DFT results

According to r2SCAN, V_O + S near the interface of a-SiO2 on a-InGaZnO4 (3.3 Å from interface 1 on the amorphous InGaZnO4 side) (remark: one site in one model; includes a wider rearrangement of the stack; a lower structure may be missing; the passivant doesn't stay bonded at the defect; an unsure charge correction; not checked against measurements) has an energy released on binding a free S atom, with the Fermi level at the valence-band maximum of amorphous InGaZnO4 of 8.78 eV, an energy gain on capture of a free S atom (positive if bound), Fermi level at the centre of the a-InGaZnO4 gap of 5.76 eV and a binding energy of S relative to a free S atom (positive if bound), Fermi level at the CBM of amorphous InGaZnO4 of 2.74 eV. At the HISS level, an As vacancy with extra S near the As-terminated In0.5Ga0.5As(001)/Al2O3 interface (top interface Al2O3/In0.5Ga0.5As(001) with As termination, no. 1, 1.1 Å on the In0.5Ga0.5As side) (remark: one site in one model; not checked against measurements) shows a binding energy of S relative to a free S atom (positive if bound), charge state +1 before and after binding of 5.35 eV, an E_bind(S) (relative to the isolated atom, εF at the VBM of In0.5Ga0.5As, positive if exothermic) of 4.57 eV, an energy cost of removing the bound S as a free atom with EF at mid-gap of In0.5Ga0.5As of 5.35 eV and an Eb vs. free S atom (EF = Ec of In0.5Ga0.5As, > 0 if bound) of 5.35 eV. According to HISS, V_O + S near the interface of a-HfO2 on a-In2O3 (2.4 Å from interface 1 on the amorphous In2O3 side) (remark: one site in one model; a lower structure may be missing; includes a wider rearrangement of the stack; not checked against measurements) has a binding energy of S relative to a free S atom (positive if bound), charge state +2 before and after binding of 1.56 eV. According to HSE06, a Si dangling bond (backed by three N) with added S near the interface of SiO2 on Si3N4 (6.8 Å into the amorphous Si3N4 from interface 1) (remark: one site in one model; a nearby site is lower; a lower state of another sort isn't counted; the site was built around H, so may be tight; a lower structure may be missing; the passivant also bonds to other atoms; its rebonding leaves an atom further out short of a bond; not checked against measurements) has a binding energy of S relative to a free S atom (positive if bound), charge state 0 before and after binding of 3.15 eV.